Calculated properties

Calculations on ZrPb₆O₈ (P2₁/c) with r2SCAN meta-GGA yield a bulk modulus B of 25 GPa.
With r2SCAN meta-GGA, we obtain for PtCo₂Rb₂Te₆ (P-31m) a bulk modulus B of 38 GPa.
Calculations on Ag₅Ti₂C (P-3m1) with r2SCAN meta-GGA yield a bulk modulus B of 111 GPa.
With r2SCAN meta-GGA, we obtain for Pb₅Pd₃Na (P6/mmm) a bulk modulus B of 46 GPa.
With r2SCAN meta-GGA, we obtain for SnZr₃O₈ (P-43m) a bulk modulus B of 224 GPa.
Calculations on Zn₃Sb₂Se₆ (I-43m) with r2SCAN meta-GGA yield a bulk modulus B of 25 GPa.
With r2SCAN+U, we obtain for TiNiLa₂O₆ (P2₁/m) a bulk modulus B of 164 GPa.
With r2SCAN meta-GGA, we obtain for TiMgB₄ (P6/mmm) a bulk modulus B of 195 GPa.
Calculations on Li₆SbTe₂ (P-3m1) with r2SCAN+D4 yield a bulk modulus B of 27 GPa.
Calculations on CaCo3Ti4O12 (R3) with r2SCAN+U yield a bulk modulus B of 208 GPa.
With r2SCAN meta-GGA, we obtain for FeInSn2O6 (R3) a bulk modulus B of 152 GPa.
Calculations on Sc2BiSe (P63/mmc) with r2SCAN meta-GGA yield a bulk modulus B of 73 GPa.
With r2SCAN+U, we obtain for LiMg2Ni4AlO8 (I4/mmm) a bulk modulus B of 188 GPa.
Calculations on Sn₄Lu₂O₇ (P2₁) with r2SCAN meta-GGA yield a bulk modulus B of 32 GPa.
Calculations on ZnCdP₄ (Pc) with r2SCAN meta-GGA yield a bulk modulus B of 68 GPa.
Calculations on Ag2Ti2VO6(PO4) (Pna21) with r2SCAN+rVV10 yield a bulk modulus B of 54 GPa.